Simulation summary

[LDA] tetragonal Pu₅Si₃ in I4/mcm, No. 140: total magnetic moment per atom = 3.28 μB per atom
[HSE06] monoclinic Ba₃Cu₆SiGe₂ in C2/m, No. 12, (001)-plane biaxial strain: +1.5%: cell volume per atom = 22.7 Å^3/atom
[PBEsol] Ge5C3 in P-4m2: lowest optical-branch frequency at the BZ center (negative for an imaginary mode) = -669.0 cm-1, reflectance (589 nm) = 35.50 %, index of refraction n for 589 nm light = 2.910, optical extinction coefficient at a wavelength of 589 nm = 1.661, index of refraction n for 193 nm light = 1.245, optical extinction coefficient at a wavelength of 193 nm = 2.720
[PBEsol+D3(BJ)] monoclinic C₆H₃Cl₃ in C2/c, No. 15, (001)-plane biaxial strain: -1.6%: average electron effective mass = 5.06 mₑ
[PET-MAD-S 1.6 (machine-learned potential)] tetragonal Li₄Au₃Sb in I4/mmm, No. 139: G_VRH = 25.39 GPa, VRH-averaged elastic modulus E = 65.83 GPa, c11 = 96.52 GPa, c12 = 43.62 GPa, c13 = 39.12 GPa, c33 = 61.94 GPa
[MACE-MPA-0 (machine-learned potential)] monoclinic AuPt₅ in C2/m, No. 12, 16 GPa: G_VRH = 68.71 GPa, VRH-averaged elastic modulus E = 191.8 GPa, Poisson's ratio (Hill) = 0.396, isotropic aggregate VP = 4.303 km s⁻¹, shear sound speed (polycrystalline) = 1.788 km s⁻¹, elastic-constant Debye temperature TD = 243.7 K
[PBEsol] rhombohedral CsO₃Cl in R3m, No. 160: computed direct gap Eg,dir = 5.231 eV
[PBEsol] Sc6GeTe3Se2 in C2/m, on the lattice of Y6GeTe3Se2: average distance from each atom to its closest neighbor = 2.837 angstrom, mean Sc-site bond distance (CN = 6) = 2.967 angstrom
[MACE-MPA-0 (machine-learned potential)] rhombohedral Mo₃Co₃Al₂ in R32, No. 155 (remark: without LO-TO splitting): highest phonon wavenumber at q = 0 (without LO–TO splitting) = 294 cm-1
[MS2] monoclinic Cs₂RbTl₃I₆ in C2/m, No. 12: average electron effective mass = 0.49 mₑ
[r2SCAN] hexagonal RbBaAs in P-62m, No. 189: heat of formation = -0.83 eV per atom
[HSE06] rhombohedral InBN₂ in R3m, No. 160: computed band gap = 2.05 eV
[SevenNet-0 (machine-learned potential)] tetragonal TaRu₈ in I4/mmm, No. 139: cell volume per atom = 14.6 Å^3/atom
[r2SCAN+rVV10] monoclinic HfZrTiSnS₈ in P2/m, No. 10: cell volume per atom = 22.0 Å^3/atom
[PBEsol+DMFT] rhombohedral TiTaV₂O₆ in R3, No. 146: computed band gap = 0.00 eV
[r2SCAN] monoclinic Co₃Au₃Sn₂ in Pm, No. 6, uniaxial strain ∥ [010]: +1%: average DOS within approximately ±0.4 eV of the Fermi level = 0.560 states/eV per atom, largest atomic spin magnetic moment = 1.704 μB
[optB88-vdW] triclinic AlGaSSe₂ in P1, No. 1 (remark: doubtful: it includes the strain energy of another functional's geometry): configurational energy (Pmm2 ordering taken as zero) = 1.027 meV atom⁻¹
[PBEsol] triclinic TaNb₂MoC₄ in P1, No. 1, P1-type ordering: cell volume per atom = 10.8 Å^3/atom
[r2SCAN] rhombohedral Cs₂LuScS₄ in R-3m, No. 166: bulk modulus B0 = 49 GPa
[r2SCAN] rhombohedral Mg₂MoInO₆ in R3, No. 146, (0001)-plane biaxial strain: +2%: largest atomic spin magnetic moment = 0.857 μB, E_strain = 8.429 meV atom⁻¹, mean in-plane stress (negative in compression) = 6.224 GPa
[r2SCAN] Sr2ScNbO6 in I4/m (remark: doubtful): hole effective mass (harmonic mean over directions) = 2.086 mₑ
[PBEsol] tetragonal ordered MgSe₀.₅S₀.₅ in P-4m2, No. 115, uniaxial strain ∥ [100]: -2% (remark: doubtful): hole effective mass (harmonic mean over directions) = 0.578 mₑ
[SevenNet-l3i5 (machine-learned potential)] cubic Sr₂FeTaO₆ in Fm-3m, No. 225: isotropic aggregate VP = 6.388 km s⁻¹, shear sound speed (polycrystalline) = 3.568 km s⁻¹, elastic-constant Debye temperature TD = 503.2 K
[r2SCAN+rVV10] monoclinic TaPdTe₄ in Cm, No. 8, (100)-plane biaxial strain: -0.5%: average DOS within approximately ±0.2 eV of the Fermi level = 0.542 states/eV per atom, E_strain = 0.423 meV atom⁻¹, mean in-plane stress (negative in compression) = -0.497 GPa
[DD-RSH-CAM] orthorhombic Al₄CO₄ in Cmc2₁, No. 36, under +4.5% shear between [010] and [100]: computed direct gap Eg,dir = 6.591 eV, 50th-percentile optical transition energy = 12.20 eV
[r2SCAN] orthorhombic KGeO₂H in Cmcm, No. 63: heat of formation = -1.05 eV per atom
[rev-vdW-DF2] yellow HgI₂ in Cmc2₁, No. 36: average electron effective mass = 0.78 mₑ; vs experiment: HgI2 (phase not stated): electron mass = 0.39 m_e (along c, polaron mass, at 5 K or lower, cyclotron resonance)
[evGW0@r2SCAN] monoclinic BeZnHg₃Te₅ in Pm, No. 6, (001)-plane biaxial strain: -3%: computed direct gap Eg,dir = 0.718 eV
[MS-PBEl] trigonal NbTiMoS₆ in P3m1, No. 156, (0001)-plane biaxial strain: +1% (remark: doubtful: the average over energy may be far from the value at the Fermi level itself, and can even change the other way): average DOS within approximately ±0.2 eV of the Fermi level = 0.431 states/eV per atom
[optB88-vdW] KIrS2 in R-3m: hole effective mass (harmonic mean over directions) = 0.955 mₑ, G_VRH = 44.07 GPa, VRH-averaged elastic modulus E = 111.3 GPa, c11 = 172.9 GPa, c12 = 50.42 GPa
[r2SCAN] HfCoGe in Pnma, +1.2% biaxial strain in the (001) plane: cell volume per atom = 15.1 Å^3/atom
[PET-MAD-S 1.6 (machine-learned potential)] trigonal Sr₃Mg₂Ag₂Bi₄ in P-3m1, No. 164: cell volume per atom = 31.3 Å^3/atom